the RPA on formation and cohesion (on PBEsol's orbitals) gives TcVB2 (space group I41md) an energy of formation from the elements within the RPA of -0.63 eV per atom and an E_coh (RPA) of 6.34 eV per atom.
the RPA on formation and cohesion (on PBE's orbitals) gives RhIrAl2 (space group Fm-3m) an energy of formation from the elements within the RPA of -1.04 eV per atom and an E_coh (RPA) of 5.79 eV per atom.
the RPA on formation and cohesion (on PBEsol's orbitals) predicts that GaZr (space group I41/amd) (remark: from hcp Zr) has an energy of formation from the elements within the RPA of -0.71 eV per atom.
the RPA on formation and cohesion (on PBEsol's orbitals) predicts that Be3Rh2 (space group I4/mmm) has an energy of formation from the elements within the RPA of -0.58 eV per atom and an E_coh (RPA) of 4.66 eV per atom.
the RPA on formation and cohesion (on PBEsol's orbitals) predicts that AgKO2 (space group Cmcm) has an energy of formation from the elements within the RPA of -0.73 eV per atom and an E_coh (RPA) of 2.81 eV per atom.
the RPA on formation and cohesion (on PBEsol's orbitals) predicts that InZr3 (space group Pm-3m) (remark: from hcp Zr and fcc In) has an energy of formation from the elements within the RPA of -0.30 eV per atom.
the RPA on formation and cohesion (on PBEsol's orbitals) gives CuS2 (space group C2/m) an energy of formation from the elements within the RPA of -0.13 eV per atom and an E_coh (RPA) of 3.00 eV per atom.
the RPA on formation and cohesion (on PBEsol's orbitals) predicts that AlNi2 (space group Pnma) has an energy of formation from the elements within the RPA of -0.46 eV per atom.
the RPA on formation and cohesion (on PBE's orbitals) predicts that TiMgN2 (space group R-3m) has an energy of formation from the elements within the RPA of -1.42 eV per atom and an E_coh (RPA) of 5.28 eV per atom.
the RPA on formation and cohesion (on PBEsol's orbitals) gives CsSbF6 (space group R-3) an energy of formation from the elements within the RPA of -2.64 eV per atom and an E_coh (RPA) of 3.50 eV per atom.
the RPA on formation and cohesion (on PBEsol's orbitals) predicts that L12 ScGa3 (space group Pm-3m) has an energy of formation from the elements within the RPA of -0.50 eV per atom and an E_coh (RPA) of 3.40 eV per atom.
the RPA on formation and cohesion (on PBEsol's orbitals) predicts that CrSi2 (space group I4/mmm) has an energy of formation from the elements within the RPA of -0.28 eV per atom and an E_coh (RPA) of 4.42 eV per atom. When CrSi2 (P6222) is measured, the formation enthalpy is -23.1 kcal/mol, or -0.334 eV/atom (298 K).